First-principles data

an O vacancy with added H near the interface of SiO2 on the polar faces of 4H-SiC, 2.6 Å into the amorphous SiO2 from interface 1, the Si face, (0001), of 4H-SiC against SiO2
functional: HSE06 hybrid DFT
remark: one site in one model; the passivant doesn't stay bonded at the defect
total spin moment in charge state 0: 1 μB
shortest bond length of the H atom, to Si, charge state 0: 1.486 angstrom
IAO-based partial atomic charge on H at total charge 0: -0.13 e
largest atomic Hirshfeld spin population, on C, charge state 0: 0.65 μB

OH-terminated α-cristobalite SiO2(101) with 4.9 single Si-OH groups per nm², band of the Si-O stretch of O bonded to C and Si (mixed with the symmetric Si-C stretch of CH3 bonded to Si; one mode per cell) at the reacting site after the step O-H* + SiMe3(OEt) → O-SiMe2(OEt)* + CH4, 1.6 nm² cell
functional: rev-vdW-DF2
remark: such values missed their lab check in r2SCAN+rVV10; the product may have lower forms
ω_harm: 721 cm^-1

RuO4 adsorbed on amorphous HfO2 with 6.7 F per nm², coverage 0.84 per nm², intact
functional: r2SCAN+rVV10
remark: the gap nearly closes, so it's sensitive to the cell and method; one small patch, and a learned potential made the glass; the surface is metastable, as it has a lower form
d_min(O_ads-Hf_surf): 2.43 angstrom
largest change in Ru-O bond length on adsorption: 0.028 angstrom

Ge(100)-(2×1), with one H on each dimer atom, after adsorbing 2.3 HCl per nm², removal of one surface atom as GeCl2(g), 1.28 nm² cell
functional: RPBE//r2SCAN+rVV10
remark: not checked against measurements; a rebuilt layer, which a real surface needn't reach; an upper bound
removal energy of the most easily removed site found, with surface species providing any ligands: 1.31 eV